First-principles data

Crystal  Case  Theory  Remark  Result
Ru(EtCp)2 adsorbed on fluorinated β-Ga2O3(010), with 2.9 terminal F and 8.7 bridging F per nm²  coverage 0.73 per nm², intact  rev-vdW-DF2//r2SCAN+rVV10  not checked against measurements; the surface is metastable, as it has a lower form; a bond of the surface opens  adsorption energy, negative when adsorption is favourable -1.61 eV
aqueous species PbCl3⁻  trigonal pyramidal, spin multiplicity 1  ωB97M-V/SMD//B3LYP-D4 with no outer waters  -  IAO charge on Pb 0.97 e; mean IAO partial charge on the Cl ligands -0.66 e
SiCH3 on Ni-terminated δ-Ni2Si(100), axes b < a < c  -  r2SCAN+rVV10//rev-vdW-DF2  the same calculation in rev-vdW-DF2 missed its lab check  E_f [CH4(g)/SiH4(g)/H2(g) reference] -0.89 eV
aluminum-doped tetragonal Hf0.5Zr0.5O2 (space group P42/nmc) with Al on 12.5% of its cation sites and compensating vacancies on 3.12% of its O sites  +2% biaxial strain relative to the polar phase's (111) plane, lowest-energy orientation for this phase, one Hf14Zr14Al4O62 SQS cell  r2SCAN+rVV10  this method missed its lab check; the tetragonal cell is distorted, and is tetragonal only on average  direction-averaged clamped-strain static permittivity 27.4; clamped out-of-plane static dielectric constant, with the fourfold axis tilted about 55° from the normal 23.0; lowest principal static dielectric constant at constant strain 19.8; intermediate principal value of the clamped static dielectric tensor 28.7; maximum principal value of the clamped static dielectric tensor (constant strain) 33.7
amorphous InGaZnO4  O atom (bonded to 2 In, 1 Ga and 1 Zn; 2.96 Å from the defect) at an O vacancy holding one H (charge -1; as H on metal; the missing O was bonded to 1 In, 1 Ga and 1 Zn; nearest metals Ga at 1.8 Å, Zn at 2.1 Å, In at 2.6 Å, Zn at 2.7 Å and Zn at 3.3 Å)  HSE06 on r2SCAN geometries  such values missed their lab check; a learned potential made the glass; it may ionize in a larger cell; metals trap two of the electrons, and in HSE06 such forms are almost never as stable as charge +1; includes a lasting rearrangement of the glass  electric quadrupole coupling constant C_Q of the O-17 nucleus 3.34 MHz
Zn at the [1-210](10-11) STGB in hcp Ru (tilt axis [1-210], boundary plane (10-11))  optimal segregation site, A = 0.66 nm² per solute atom  r2SCAN meta-GGA  -  solute-to-nearest-Ru distance for the Zn solute 2.56 Å; Zn solute charge from Bader analysis 0.27 e; Voronoi cell volume of the Zn solute 13.3 Å³
amorphous 3:1:1 indium-gallium-zinc oxide  O atom (bonded to 4 In; 3.17 Å from the defect) at an O vacancy (charge +2; the missing O was bonded to 2 In, 1 Ga and 1 Zn; nearest metals Zn at 2.1 Å, In at 2.5 Å, In at 2.5 Å, Ga at 2.7 Å and In at 3.5 Å)  r2SCAN meta-GGA  not checked against measurements; a learned potential made the glass; includes a lasting rearrangement of the glass; without the cell's charged background, about 0.2 eV higher per unit of positive charge; with the core hole its sign may differ  initial-state O 1s core-level binding energy shift relative to the O average in the defect-free film 0.10 eV; initial-state ΔBE(O 1s) vs. the same atom without the defect 0.03 eV
aqueous cleavage of the Si-O bond of Si(CH3)(OCH3)(CH2OC(O)(C(CH3)(=CH2)))-OCH3 by acid hydrolysis with H3O⁺  associative pathway, 3 additional explicit waters, etchant concentration 1 mol/L  ωB97M-V/C-PCM//B3LYP-D4  this method missed its lab check; probably too high, as the hydronium must stay beside the bond  ΔGRC relative to isolated reactants (T = 25 °C) 27.1 kJ mol⁻¹; G_rel of the Si–O bond-forming, H-transfer transition state TS1 (25 °C, zero at separated reactants) 65.7 kJ mol⁻¹; free energy of the adduct intermediate relative to the isolated reactants at 25 °C 66.3 kJ mol⁻¹; free-energy change from the separated reactants to the second transition state (Si–O bond scission accompanied by hydrogen transfer) at 25 °C 71.6 kJ mol⁻¹; G_rel of the product complex (25 °C, reference: infinitely separated reactants) 29.0 kJ mol⁻¹